Computed values

compound; case; method; remark; Si-H bond distance, charge state -1 [Å]; harmonic Si-H stretch wavenumber, charge state -1 [cm⁻¹]; fundamental Si-H stretch frequency (anharmonic), charge state -1 [cm⁻¹]; harmonic Si–²H stretching frequency, charge state -1 [cm⁻¹]; anharmonic Si-D LVM wavenumber, q = -1 [cm⁻¹]
Si vacancy with added H near the interface of SiO2 on Si0.75Ge0.25(001) strained to Si; within Si0.75Ge0.25, 3.5 Å from interface no. 1; r²SCAN; "one site in one model; the defect moves or rebonds away from this site; this method missed its lab check"; 1.503; 2028; 1934; 1459; 1411